Simulation summary

| crystal | system | method | remark | neutral F removal energy at frozen geometry [eV] |
|---|---|---|---|---|
| Si(100)-(2×1), with one Cl on each dimer atom, then modified (Cl replaced by F: 5.1 per nm²) | recoil ejection of F from the surface, kick along the outward normal to the F atom, which has 1 F-Si bond to the surface and lies 0.42 Å below the highest atom, 1.18 nm² cell at 0 K | HSE06 on r²SCAN geometries | the same calculation in r2SCAN missed its lab check on differences between elements' cohesive energies | 5.61 |